First-principles data

crystal  symmetry  case  functional  remark  result
monoclinic HfO2  -  vacancy-scandium pair (V(O)–Sc(Hf)), charge +2, spin 1/2, on the O site with 3 Hf at a mean 2.08 Å, about C1 symmetry, nucleus: Hf with 7 O at 2.04 to 2.26 Å, 4.61 Å from the atom with the most spin  PBEsol on HSE06 geometries  -  net spin on the atom (in its Voronoi cell) 0.002 electrons
amorphous oxide of In and Zn in the atomic ratio 1:2  -  O atom (bonded to 2 In and 2 Zn; to 2 In and 3 Zn without the defect; 2.65 Å from the defect) at an O vacancy (charge +2; the missing O was bonded to 1 In and 3 Zn; nearest metals Zn at 2.0 Å, Zn at 2.1 Å, Zn at 2.5 Å, In at 2.8 Å and In at 2.9 Å)  HSE06 on r2SCAN geometries  such values missed their lab check; a learned potential made the glass; includes a lasting rearrangement of the glass  quadrupole coupling C_Q of ¹⁷O 2.91 MHz
Si  Fd-3m, no. 227  Te_Si at a 60-degree perfect dislocation, Burgers vector 1/2⟨110⟩, line along ⟨110⟩, glide plane (111), core structure: glide set, with a 5/7 ring and its core atoms paired along the line, one defect per 15.4 Å of line  r2SCAN meta-GGA  this method missed its lab check  binding energy to the dislocation (positive if they attract, Fermi level 0.21 eV above the valence band) 0.78 eV; binding energy to the dislocation (positive if they attract, Fermi level 0.34 eV above the valence band) 0.91 eV
SiC (4H polytype, (0001) surface, each top Si singly H-terminated)  -  etch step (*C)Si(OH)3 + H2O(g) + H2O(g) → *CH + H2O(g) + Si(OH)4(g) (H2O breaking the last Si-C back bond, with a second H2O as the proton's relay; once the site has reacted with 2 H2O), periodic slab with a lateral area of 0.98 nm²  r2SCAN+rVV10  not checked against measurements; may include the relief of strain in an etched pit; on the hexagonally stacked one of this polytype's two terraces; other bonds change too  reaction energy (from the separated reactants to the separated products) -2.89 eV; reaction energy (from the separated reactants to the adsorbed products, before desorption) -3.90 eV; desorption energy of both gaseous products 1.00 eV
the reaction acac* + NH3* → Hacac* + NH2* on Rh(100)  -  Hacac: acetylacetone (enol), acac: acetylacetonate  RPBE//rev-vdW-DF2  -  activation barrier from the separately adsorbed reactants 0.89 eV
substitutional Re on the W site in amorphous W4N  -  site average  RPBE on r2SCAN geometries  not checked against measurements; a learned potential made the glass; sites were chosen for an easy hop of the host's atom  barrier to hop into a neighbouring W vacancy 0.93 eV
gas-phase formation of SiHI2NHC(CH3)3 and H2 from SiH2I2 and (CH3)3CNH2 by protonolysis  -  -  PW6B95-D3(BJ)//ωB97X-D3(BJ)  -  reaction enthalpy at 298 K -62.3 kJ/mol
monoclinic ZrO2  P21/c  N on O's site next to Ti on Zr's site, charge +2, spin 1/2, on the O site with 3 Zr at a mean 2.09 Å, about C1 symmetry, nucleus: Zr with 6 O at 2.05 to 2.27 Å and 1 N at 2.37 Å, 2.37 Å from the atom with the most spin  HSE06 hybrid DFT  -  net spin on the atom (in its Voronoi cell) -0.004 electrons; net s spin on the atom (in its PAW sphere) -0.001 electrons; net d spin on the atom (in its PAW sphere) -0.004 electrons
amorphous In-Ga-Zn oxide (In:Ga:Zn = 2:1:1)  -  In atom (bonded to 6 O at 2.09 to 2.39 Å), defect-free, quenched sample 8  r2SCAN meta-GGA  such values missed their lab check, which had only other elements; a learned potential made the glass  quadrupole coupling C_Q of ¹¹⁵In -216 MHz; field-gradient asymmetry η 0.73
zinc-blende GaSb  F-43m, no. 216  aluminum in an interstitial position, defects of charge +1 at 1 × 10²⁰ cm⁻³, no scattering by free electrons or holes  PBEsol (partly with r2SCAN force constants) + T-matrix and Boltzmann transport  the same calculation in r2SCAN missed its lab check on dopants that give free carriers; the defect's scattering is probably a little low; from a small supercell, whose images affect the defect strongly; the host's gap nearly or wholly closes in this functional  lattice thermal conductivity at 300 K (free paths limited by boundaries to 20 nm) 3.09 W/(m K); lattice thermal conductivity at 300 K (free paths limited by boundaries to 100 nm) 5.92 W/(m K); lattice thermal conductivity at 300 K (free paths limited by boundaries to 1000 nm) 11.4 W/(m K)
supported Fe_6 cluster on bare GaN(10-10)  -  most favorable lying-down configuration  r2SCAN+rVV10  the flat form isn't level  shortest Fe-Fe distance within the cluster 2.21 Å; shortest distance to a surface N atom 1.91 Å; net Bader charge on the cluster 1.57 e; net Hirshfeld spin moment on the cluster 19.6 μB; adhesion energy against the free cluster frozen in this shape (positive if bound) 10.53 eV
amorphous oxide of In and Zn in the atomic ratio 1:3  -  In atom (with a share of the trapped electrons; neighbours O at 2.09, 2.13, 2.16 and 2.63 Å; nearest metal Zn at 2.65 Å; 3.57 Å from the defect) at interstitial H (charge -1; as a hydroxyl; nearest metals Zn at 2.3 Å, Zn at 2.4 Å, Zn at 2.5 Å, Zn at 2.5 Å and Zn at 2.5 Å)  r2SCAN meta-GGA  such values missed their lab check, which had only other elements; a learned potential made the glass; it may ionize in a larger cell; metals trap two of the electrons, and in HSE06 such forms are almost never as stable as charge +1  quadrupole coupling C_Q of ¹¹⁵In -156 MHz; field-gradient asymmetry η 0.77